DFT results

Compound & System & Functional & Remark & Result \\
\hline
CO2 adsorbed on Si(110), with one H on each top Si atom & coverage 0.80 per nm², intact & r2SCAN+rVV10 & not checked against measurements & adsorption energy (negative if bound) -0.15 eV \\
NH3* on Al/Rh-terminated RhAl(110) & - & RPBE//rev-vdW-DF2 & the same calculation in rev-vdW-DF2 missed its lab check & adsorption energy (negative if bound) -0.44 eV \\
AlMe2Cl adsorbed on hydroxylated monoclinic HfO2(-111), with 2.3 terminal OH, 2.3 bridging OH and 2.3 H2O per nm² & coverage 0.76 per nm², intact & rev-vdW-DF2//r2SCAN+rVV10 & not checked against measurements; counts from the monomer, though the vapour can be largely dimers; a bond of the surface opens & adsorption energy (negative if bound) -1.91 eV \\
Al(CH3)3 on CH3-precovered Mo(110) (3.6 CH3/nm²) & in-plane cell area 1.12 nm² & optB88-vdW//rev-vdW-DF2 & the same calculation in rev-vdW-DF2 missed its lab check on clean surfaces & adsorption energy (negative if bound) -1.44 eV \\
SiH2I2/α-Al2O3(0001) (clean surface) & 0.73 intact molecules per nm² & rev-vdW-DF2//r2SCAN+rVV10 & not checked against measurements; at best metastable, as a reacted form is lower in r2SCAN+rVV10 & adsorption energy (negative if bound) -1.27 eV \\
atomic H adsorbed on α-cristobalite SiO2(101) with 4.9 Si-H per nm² & coverage 0.61 per nm² & rev-vdW-DF2//r2SCAN+rVV10 & not checked against measurements; at best metastable, as a reacted form is lower in r2SCAN+rVV10 & adsorption energy (negative if bound) -0.07 eV; adsorption energy (against half a free H2 molecule) 2.36 eV \\
cyclo-CH2CH2CH2CH2CHCH adsorbed on Ru(10-11) & - & rev-vdW-DF2 & this method missed its lab check & adsorption energy (negative if bound) -1.70 eV; formation energy (against CH4(g) and H2(g)) 3.53 eV \\
iPrOH adsorbed on TiN(111), with a full layer of O in the places of the next N, and H on one O in three & coverage 1.08 per nm², intact & r2SCAN+rVV10 & not checked against measurements; an idealized termination & adsorption energy (negative if bound) -0.84 eV \\
O3/β-Si3N4(0001) (clean surface) & 0.67 intact molecules per nm² & HSE06-D3//r2SCAN+rVV10 & not checked against measurements; the surface is metastable, as it has a lower form; at best metastable, as a reacted form is lower in r2SCAN+rVV10 & adsorption energy (negative if bound) -3.09 eV \\
SiH2Cl2 adsorbed on hydroxylated anatase TiO2(001), with 4.7 terminal OH per nm² & coverage 0.78 per nm², intact & RPBE-D3//r2SCAN+rVV10 & not checked against measurements; partly dissociated, with a bond stretched by over 18%; the real surface's reconstruction is left out & adsorption energy (negative if bound) -0.35 eV \\
CH2F2 on p(2×2)-O/Ir(111), 0.25 ML O in fcc hollows & 0.98 intact molecules per nm² & vdW-DF2 & not checked against measurements & adsorption energy (negative if bound) -0.29 eV \\
CH3CHO on Ru/Si-terminated RuSi(110) (CsCl prototype) & - & RPBE//rev-vdW-DF2 & the same calculation in rev-vdW-DF2 missed its lab check & adsorption energy (negative if bound) 0.07 eV; formation energy (against CH4(g), H2O(g) and H2(g)) 2.77 eV \\
GaMe3 adsorbed on θ-TaN(0001), with a full layer of NH in the places of the next N & 1.12 intact molecules per nm² & vdW-DF2 & not checked against measurements; an idealized termination & adsorption energy (negative if bound) -0.52 eV \\
atomic F adsorbed on fluorinated rutile SnO2(110), with 4.7 terminal F and 4.7 bridging F per nm² & surface coverage 0.78 /nm² & rev-vdW-DF2//r2SCAN+rVV10 & not checked against measurements; depends on the slab's thickness & adsorption energy (negative if bound) -0.65 eV; adsorption energy (against half a free F2 molecule) 0.53 eV \\
SiMe3(NMe2) adsorbed on bare Cu(111) & coverage 1.14 per nm², intact & r2SCAN+rVV10 & this method missed its lab check & adsorption energy (negative if bound) -0.93 eV \\
AlH(CH3)2/θ-CuAl2(001) (Al-terminated) & - & r2SCAN+rVV10//rev-vdW-DF2 & the same calculation in rev-vdW-DF2 missed its lab check & adsorption energy (negative if bound) -1.71 eV; formation energy (against Al(s), CH4(g) and H2(g)) 0.24 eV \\